Computed values

Mg2HgZn2Te5 [R3m]; PET-OMat-S (machine-learned potential); min. optical phonon freq. at Γ (imag. as negative): 18.50 1/cm; isotropic average of the lattice thermal conductivity tensor at 300 K: 2.060 W/(m·K); κL perpendicular to c at 300 K: 2.628 W/(m·K); lattice thermal conductivity κL along c at 300 K: 0.923 W/(m·K); isotropic average of the lattice thermal conductivity tensor at 300 K in the absence of isotopic disorder: 2.103 W/(m·K)
PtSb2Zr6 [P-62m, No. 189]; LAK; volume per atom: 22.8 Å³/atom
Zr4Si4Se3S [I4mm]; hybrid DFT (HSE06) (remark: doubtful: it includes the strain energy of another functional's geometry); alloy formation enthalpy from the P4/nmm parent compounds ZrSiS and ZrSiSe: 8.626 meV/atom
STeTi [R-3m, No. 166]; HSE06+D3(BJ) (remark: without LO-TO splitting); highest-frequency Γ mode without LO–TO splitting: 385 1/cm
Ba4Sb2O [I4mm], on the lattice of Sr4Sb2O; LC-ωPBE; computed smallest direct gap: 4.872 eV
CuNi2PdSc4 [R-3m, No. 166], +1% biaxial (10-10) strain at constant perpendicular cell length; DFT (r2SCAN); min. optical phonon freq. at Γ (imag. as negative): 70.36 1/cm
Ba2CaNbO6 [C2/m], -4.5% uniaxial strain along [100]; PET-MAD-S 1.6 (machine-learned potential); E_strain: 14.78 meV/atom; axial stress under uniaxial loading (tensile positive): -6.892 GPa
BeSb4Si2Zn [I-4, No. 82]; optB88-vdW; conduction-band effective mass: 0.21 m_e